Simulation summary

r2SCAN predicts that In₂NAs (R3m) has an a-axis lattice constant of 3.898 Å, a cell length c of 39.19 Å, a mass density of 6.153 g cm⁻³, a mean nearest-neighbor separation of 2.324 Å, a minimum first-shell distance around In of 2.159 Å and a maximum distance from In to its first-shell neighbors of 2.593 Å. PBEsol gives Al2TaNbS8 (C2) (-1.5% biaxial strain in the (001) plane) a volume of 24.1 A^3/atom. PET-MAD-S 1.6 (machine-learned potential) predicts that α-AlF₃ ([11̄00], [112̄0] shear strain component = +1.5%) has an E_strain of 0.605 meV atom⁻¹ and a shear stress of 1.200 GPa. rVV10 predicts that HfSnS₂Se₂ (P3m1) (uniaxially strained by -1.5% along [112̄0]) has a minimum optical phonon frequency ω_min at the Γ point (imaginary modes negative) of 18.56 cm-1.